First-principles data

Compound; Symmetry; Functional; Bulk modulus B0 [GPa]
alpha-molybdic anhydride; Pnma; r2SCAN+rVV10; 61